{"compound": "RhTe", "space_group": "P21/c", "method": "r2SCAN meta-GGA", "mean imaginary part of the interband dielectric function from 800 to 2500 nm": 29}
{"compound": "hafnium zirconium tin carbide (HfZrSnC)", "space_group": "P3̄m1, trigonal", "method": "r2SCAN meta-GGA", "mean imaginary part of the interband dielectric function from 800 to 2500 nm": 22}
{"compound": "nickel niobium sulfide (Ni₂Nb₉S₆)", "space_group": "P6̄2m, hexagonal", "method": "r2SCAN meta-GGA", "mean imaginary part of the interband dielectric function from 800 to 2500 nm": 30}
{"compound": "intermetallic LaMg₂Ru", "space_group": "Pnma, orthorhombic", "method": "r2SCAN meta-GGA", "mean imaginary part of the interband dielectric function from 800 to 2500 nm": 27}
{"compound": "YScAg4", "space_group": "Cmmm", "method": "r2SCAN meta-GGA", "mean imaginary part of the interband dielectric function from 800 to 2500 nm": 16}
{"compound": "CaNi2Si3", "space_group": "Cmcm", "method": "r2SCAN meta-GGA", "mean imaginary part of the interband dielectric function from 800 to 2500 nm": 39}
{"compound": "intermetallic ZrMnNiAl₅", "space_group": "I4mm, tetragonal", "method": "r2SCAN meta-GGA", "mean imaginary part of the interband dielectric function from 800 to 2500 nm": 31}
{"compound": "ScRh6Ga5", "space_group": "Cmmm", "method": "r2SCAN meta-GGA", "mean imaginary part of the interband dielectric function from 800 to 2500 nm": 22}
{"compound": "intermetallic Gd₂Co₁₇", "space_group": "R3̄m, rhombohedral", "method": "r2SCAN meta-GGA", "mean imaginary part of the interband dielectric function from 800 to 2500 nm": 53}
{"compound": "intermetallic TaZn₅", "space_group": "Cmmm, orthorhombic", "method": "r2SCAN meta-GGA", "mean imaginary part of the interband dielectric function from 800 to 2500 nm": 21}
{"compound": "intermetallic YMgNiZn", "space_group": "F4̄3m, cubic", "method": "r2SCAN meta-GGA", "mean imaginary part of the interband dielectric function from 800 to 2500 nm": 35}
{"compound": "intermetallic MgMoRu₂", "space_group": "P4/mmm, tetragonal", "method": "r2SCAN meta-GGA", "mean imaginary part of the interband dielectric function from 800 to 2500 nm": 32}
{"compound": "SnAs3", "space_group": "R-3m", "method": "r2SCAN meta-GGA", "mean imaginary part of the interband dielectric function from 800 to 2500 nm": 19}
{"compound": "Ho2Ni3Si5", "space_group": "Ibam", "method": "r2SCAN meta-GGA", "mean imaginary part of the interband dielectric function from 800 to 2500 nm": 36}
{"compound": "simple hexagonal graphite (C)", "method": "r²SCAN+rVV10", "mean imaginary part of the interband dielectric function from 800 to 2500 nm": 6.7}
{"compound": "intermetallic La₂Ir₄GaSn₃", "space_group": "P4̄m2, tetragonal", "method": "r2SCAN meta-GGA", "mean imaginary part of the interband dielectric function from 800 to 2500 nm": 32}